Calculated properties

With r2SCAN ΔSCF, we obtain for an O atom (neighbours Ga at 1.85 Å (which has 5 O), Ga at 2.02 Å (5 O), In at 2.19 Å (6 O), In at 2.31 Å (6 O)) in In-Ga-O in the amorphous phase (In:Ga at. ratio 1:1) (pristine, quenched model 8) (remark: not checked against measurements; a learned potential made the glass) a ΔBE(O 1s) relative to the O mean in the defect-free film of -0.01 eV.